Computed values

* hexagonal Pd2Ge (P-62m): DFT (r2SCAN) energy given off on taking up solid S 0.42 eV per S atom, mass that the first step takes up as S 22.5 %
* monoclinic Ba$_{2}$Y$_{2}$S$_{5}$ (P2$_{1}$/m, no. 11): DFT (r2SCAN) volume 27.6 Å³ per atom
* hexagonal Ni$_{3}$AlSi$_{2}$ (0001) (P6/mmm, no. 191), without spin polarization: DFT (r2SCAN) surface energy 1.88 J/m²
* rhombohedral ordered In$_{0.5}$Al$_{1.5}$O$_{3}$ (R$\bar{3}$, no. 148): DFT (r2SCAN) formation energy -2.88 eV per atom